First-principles data

We ran DD-PBE0 on HSE06 geometries on a complex of an Ag dopant on a Zn site and a Na dopant on a Zn site (Ag_{Zn}–Na_{Zn}) in ZnO (charge -1, spin 1/2, about Cs symmetry, nucleus: Zn with 4 O at 1.92 to 1.97 Å, 3.27 Å from the atom with the most spin, mean of 2 alike) (remark: sensitive to the k-mesh) and found that its ⁶⁷Zn quadrupolar coupling constant CQ is -6.81 MHz and its Voronoi spin population of the atom is 0.003 electrons. When W on In's site next to Zn on Ga's site in InGaZnO4 (P2/m) (Ga and Zn ordered in rows, charge +1, spin 1/2, on the In site with 6 O at a mean 2.19 Å, about C1 symmetry, nucleus: Zn with 5 O at 1.96 to 2.25 Å, part of the defect, 3.68 Å from the atom with the most spin) is calculated with PBEsol on HSE06 geometries, the ⁶⁷Zn quadrupolar coupling constant CQ is 19.0 MHz and the Voronoi spin population of the atom is 0.000 electrons. When a complex of a Ti dopant on an Al site and a Zn dopant on an Al site (Ti_{Al}–Zn_{Al}) in AlN (charge +1, spin 1/2, about Cs symmetry, nucleus: Zn with 4 N at 1.95 to 2.21 Å, part of the defect, 2.21 Å from the atom with the most spin) is calculated with r²SCAN on HSE06 geometries, the ⁶⁷Zn quadrupolar coupling constant CQ is 46.2 MHz and the Voronoi spin population of the atom is 0.056 electrons.